{"formula": "(101) surface of α-cristobalite SiO₂ with a single-silanol density of 4.9 nm⁻²", "case": "etch step (*O)3Si(CH3) + HCl(g) → (*O)2SiCl(CH3) + *OH (HCl breaking the Si-O back bond), 1.63 nm² slab model", "xc": "r2SCAN+rVV10", "change in outward dipole moment per cell from the initial surface to the adsorbed products [e Å]": -0.31}
{"formula": "clean (110)-oriented GaP surface", "case": "reaction SiH4(g) → SiH3* + H* (dissociative adsorption; SiH3 goes to the P atom and H to the Ga atom) at two bonded surface atoms (bare Ga and bare P), lateral cell size 1.25 nm²", "xc": "r2SCAN+rVV10", "change in the cell's outward dipole (with the products adsorbed, from the surface before the step) [e Å]": 0.10}
{"formula": "Si0.5Ge0.5(100)-(2×1), with one H on each dimer atom", "case": "etch step (*Ge)(*GeH)(*Si)SiH + HF(g) → (*Ge)(*GeH)SiHF + *SiH (HF breaking the Si-Si back bond), at the Si that starts bonded to H at 1.49, Si at 2.36, Ge at 2.40 and Ge at 2.45 Å, whose 2.36 Å bond breaks, 1.22 nm² cell", "xc": "r2SCAN+rVV10", "remark": "one random arrangement of the alloy", "change in the slab's outward dipole per simulation cell on going from the unreacted surface to the saddle point [e Å]": -0.09, "Hirshfeld charge on the reacting F atom at the transition state [e]": -0.20, "Hirshfeld charge on the reacting H atom at the transition state [e]": 0.01, "change in outward dipole moment per cell from the initial surface to the adsorbed products [e Å]": -0.11}
{"formula": "(10-10) surface of AlN with one OH bonded to each outermost aluminum atom and one H to each outermost nitrogen atom", "case": "etch step *Al + *OH + HBr(g) → *Al-Br + H2O(g) (HBr turning OH into H2O), 0.93 nm² slab model", "xc": "r2SCAN+rVV10", "remark": "the saddle covers only a later part of the step; the surface is metastable, as it has a lower form", "change in the slab's outward dipole per simulation cell on going from the unreacted surface to the saddle point [e Å]": -0.06}
{"formula": "Si(100)-(2×1):H with one H per dimer atom", "case": "etch step (*Si)2(*SiH)SiH + H2O2(g) → (*Si)2SiH(OH) + *SiH(OH) (H2O2 breaking the Si-Si dimer bond; biaxially strained by +2%), 1.23 nm² slab model", "xc": "r2SCAN+rVV10", "outward dipole difference per cell, μ_final − μ_initial, between the surfaces after and before the step, with any gaseous product desorbed [e Å]": 0.06}
{"formula": "4H-SiC(0001) slab whose top-layer Si atoms are each capped with a single H", "case": "etch step (*C)3SiH + I(g) → (*C)3Si• + HI(g) (I• taking H), 0.98 nm² slab model", "xc": "r2SCAN+rVV10", "remark": "on the hexagonally stacked one of this polytype's two terraces", "outward dipole difference per cell, μ_final − μ_initial, between the surfaces after and before the step, with any gaseous product desorbed [e Å]": -0.01}
{"formula": "Ge(100)-(2×1):H with one H per dimer atom", "case": "etch step (*Ge)GeF3 + HF(g) → *GeH + GeF4(g) (HF breaking the last Ge-Ge back bond; once the site has reacted with 2 HF), 1.28 nm² slab model", "xc": "r2SCAN+rVV10", "change in the slab's outward dipole per simulation cell on going from the unreacted surface to the saddle point [e Å]": -0.07, "Hirshfeld charge on the reacting F atom at the transition state [e]": -0.16, "Hirshfeld charge on the reacting H atom at the transition state [e]": 0.03}
{"formula": "chlorinated α-Al₂O₃(0001) surface with 5.1 terminal Cl/nm² and 5.1 bridging OH/nm²", "case": "etch step *AlCl + *O + HF(g) + HF(g) → *AlCl-F + *O-H + HF(g) (HF splitting its H-F bond over AlCl and O, with a second HF as the proton's relay), 1.37 nm² slab model", "xc": "r2SCAN+rVV10", "outward dipole difference per cell, μ_final − μ_initial, between the surfaces after and before the step, with any gaseous product desorbed [e Å]": -0.07}